Computed values

crystal & space group & functional & lowest optical phonon frequency at Γ (imaginary shown as negative) [cm⁻¹] \\
\hline
AgLa$_{3}$Mg$_{2}$ & P4/mmm, No. 123 & PBEsol & 57.31 \\
Co$_{2}$Hf$_{3}$NiSi$_{3}$ & P3m1, No. 156 & PBEsol & 77.99 \\
C$_{2}$CrTa & P4/mmm, No. 123 & PBEsol & 174.8 \\
AgCu$_{2}$Sn$_{4}$ & R$\bar{3}$m, No. 166 & PBEsol & 57.38 \\
Ag$_{3}$Ba$_{2}$S$_{2}$Se$_{2}$ & I4/mmm, No. 139 & PBEsol & -49.18 \\
Al$_{2}$AsP & P$\bar{6}$m2, No. 187 & PET-OMAD-S (machine-learned potential) & 177.5 \\
BaScIrO6 & P312 & SevenNet-l3i5 (machine-learned potential) & 75.83 \\
C$_{2}$OTi$_{6}$ & P4$_{2}$/mnm, No. 136 & MACE-MPA-0 (machine-learned potential) & 96.23 \\